DFT results

- adsorbed CH3 on the silicon-terminated (210) surface of TiSi (indexed with b < c < a): detailed balance with unit sticking on rev-vdW-DF2 (remark: this method missed its lab check on binding energies) log10 of the thermal desorption rate constant k_des in s⁻¹ at 200 °C -4.0, log10 of the thermal desorption rate constant k_des in s⁻¹ at 300 °C -0.4, log10 of the thermal desorption rate constant k_des in s⁻¹ at 400 °C 2.1
- an isolated pair of neutral He and Pt atoms, lowest electronic state found, relative to the separate atoms: scalar-relativistic r2SCAN (remark: not checked against measurements; lacks spin-orbit coupling, which matters here) E_int at R = 2 Å 0.284 eV, E_int at R = 2.2 Å 0.165 eV, E_int at R = 2.4 Å 0.101 eV, E_int at R = 2.6 Å 0.064 eV
- reaction IrCl3* + Si* → IrCl2* + SiCl* on the Ir(111) surface: harmonic transition-state theory on optB88-vdW//rev-vdW-DF2 (remark: the same calculation in rev-vdW-DF2 missed its lab check on barriers; the barrier may be too low, as DFT didn't follow the whole path; a lower minimum lies just before the saddle) log10 of the forward reaction rate per site in s⁻¹ at unit coverages and 200 °C 11.7, log10 of the forward reaction rate per site in s⁻¹ at unit coverages and 300 °C 11.9, log10 of the forward reaction rate per site in s⁻¹ at unit coverages and 400 °C 11.9
- pristine Ru(0001), tetrakis(dimethylamido)hafnium adsorbed on a full inhibitor layer of butanoic acid (bound by nPrCOOH → C4H7O2* + ½ H2; 6.3 per nm²), less one molecule per cell,, 1.57 nm² cell: r2SCAN+rVV10 interatomic distance of the closest molecule–inhibitor hydrogen–hydrogen pair 2.25 Å, h(Hf) of the precursor above the uppermost heavy atom of the unperturbed layer 3.8 Å, total Bader charge of the adsorbed molecule 0.01 e
- NH(ads) on Mo(110): optB88-vdW//rev-vdW-DF2 (remark: the same calculation in rev-vdW-DF2 missed its lab check) energy of formation from NH3(g) and H2(g) -1.49 eV
- beta-Si3N4 [P63/m, no. 176], v_N, in its lowest form at each charge: HSE (remark: not checked against measurements) relaxation volume in charge state -1 with the Fermi level at the valence band maximum -2.9 Å^3, relaxation volume of the defect with charge -1, electron chemical potential at the CBM -5.1 Å^3, rate of change of the formation energy with equibiaxial tensile strain in (001), charge -1, Fermi level at the top of the valence band 291 meV/%, lowest slope of formation energy vs. tensile strain among defect orientations, uniaxial stress along [100], charge -1, Fermi level at the valence band maximum 20 meV/%, maximum strain derivative of the defect formation energy over orientations, uniaxial tension along [100], charge state -1, Fermi level at the VBM 148 meV/%
- the gas-phase dissociation Me2C=CH2 → CH3C(CH)CH3 + H, parent molecule: isobutene: r2SCAN-D4//ωB97X-D3(BJ) (remark: not checked against measurements) 0 K bond dissociation energy 4.56 eV
- NiCp2 adsorbed on Ni/Si-terminated NiSi(111) precovered with 2.6 H per nm², 1.54 nm² cell: rev-vdW-DF2 nearest-neighbour C_ads–Si_surf distance 1.96 Å, longest Ni-C bond length in the adsorbate 2.15 Å, d_max(C-C) within the adsorbate 1.56 Å